Calculated properties

Calculations on Mo(CO)6 adsorbed on a full inhibitor layer of trichloro(propyl)silane (bound by Si(nPr)Cl3 → SiC3H7* + 3 Cl*; 1.3 per nm²), less one molecule per cell, on clean W(110) surface (slab cell with a surface area of 1.48 nm²) with r²SCAN+rVV10 (remark: the adsorbed molecule has taken so much charge that it has all but reacted) yield a minimum interatomic distance between Mo of the adsorbed molecule and W of the substrate surface of 2.73 angstrom. With RPBE//r²SCAN+rVV10, we obtain for the reaction Hf(MeCp)2Me(OMe) → C14H19HfO* + H* (by C-H scission; Hf(MeCp)2Me(OMe) = methoxo(methyl)bis(methylcyclopentadienyl)hafnium) on clean Ru(0001) surface (slab cell with a surface area of 1.01 nm²) (remark: r2SCAN+rVV10 missed its lab check on barriers; crowded by its periodic images; other bonds change too; the adsorbed molecule has a nearly broken bond) a ΔE‡ (from the adsorbed state) of 0.15 eV. Calculations on the reaction HfCp(NMe2)3 → HfCp(NMe2)3* (between the inhibitors; HfCp(NMe2)3 = (cyclopentadienyl)tris(dimethylamido)hafnium) at a full inhibitor layer of 1,3-dimethylimidazol-2-ylidene (bound by IMe + H* → C5H9N2*; 0.8 per nm²) on amorphous HfO2 with 6.7 OH per nm² (1.19 nm² cell, gas at 10 Pa) with transition-state theory on rev-vdW-DF2//r²SCAN+rVV10 (remark: not checked against measurements; from a constrained structure, not a true saddle; one patch of a glass that a learned potential made; the product can fall back, so it assumes a further step that takes 1 s; the top may be a constrained point on the way into the layer; with estimated vibrations) yield a log10 of net reaction events per site per second at 150 °C, disregarding competing reactions of -1.8, a log10 of net reaction events per site per second at 250 °C, disregarding competing reactions of -5.1 and a log10 of net reaction events per site per second at 350 °C, disregarding competing reactions of -7.4. Calculations on the reaction O-H* + Ru(PhEt)(Et-chd) → O-Ru(Et-chd)(PhEt·H)* (Ru(PhEt)(Et-chd) = (1-ethyl-1,4-cyclohexadiene)(ethylbenzene)ruthenium) on TiN(111) terminated by a full O overlayer where the next N plane would sit, with one H per three O (surface cell area 0.93 nm², p = 10 Pa) with transition-state theory on r²SCAN+rVV10 (remark: this method missed its lab check on sticking probabilities; a higher saddle may lie on the way; a structure isn't fully relaxed; crowded by its periodic images; the path runs on past a lower product; the product can fall back, so it assumes a further step that takes 1 s; with estimated vibrations) yield a log10 of net reaction events per site per second at 150 °C, disregarding competing reactions of -16.0, a log10 of net reaction events per site per second at 250 °C, disregarding competing reactions of -15.4, a log10 of net reaction events per site per second at 350 °C, disregarding competing reactions of -15.7 and a log10 of net reaction events per site per second at 450 °C, disregarding competing reactions of -15.9. With transition-state theory on r²SCAN+rVV10, we obtain for the reaction O-H* + Ru(EtCp)(dmpd) → O-Ru(EtCp)* + Hdmpd (Ru(EtCp)(dmpd) = (2,4-dimethylpentadienyl)(ethylcyclopentadienyl)ruthenium) at a full inhibitor layer of butylphosphonic acid (bound by BuPO3H2 + OH* → PC4H10O3* + H2O; 0.7 per nm²) on methylated a-SiO₂ slab modeling SiOCH, bearing 2.8 Si-CH₃ groups and 1.4 OH groups per nm² (surface cell area 1.45 nm², p = 10 Pa) (remark: not checked against measurements; from a constrained structure, not a true saddle; one patch of a glass that a learned potential made; the slab may have a lower form; the top may be a constrained point on the way into the layer; with estimated vibrations) a log10 of the first-order rate constant for reaction of the adsorbed species, in s⁻¹, at 250 °C of -6.5. With transition-state theory on rev-vdW-DF2//r²SCAN+rVV10, we obtain for the reaction HfCp(OMe)3 → C8H13HfO3* + H* (by C-H scission; HfCp(OMe)3 = (cyclopentadienyl)trimethoxohafnium) on clean Cu(111) surface (surface cell area 0.88 nm², p = 10 Pa) (remark: this method missed its lab check on sticking probabilities; crowded by its periodic images) an E_a(from adsorbed state, 250 °C) in the Arrhenius rate law of 1.06 eV, a log10 of the first-order rate constant for reaction of the adsorbed species, in s⁻¹, at 250 °C of 2.7, a log10 of the reverse rate constant in s⁻¹ at 250 °C of 4.7 and a log10 of the reaction probability per surface collision at 250 °C of -10.4.